Computed values

PET-OMAD-S (machine-learned potential) gives the cadmium mercury magnesium selenide CdHgMg2Se4 [#25] a bulk elastic modulus of 48 GPa. MACE-MPA-0 (machine-learned potential) predicts that the potassium iron sulfide KFe2S6 [#227] (remark: not the ground state) has a bulk elastic modulus of 49 GPa.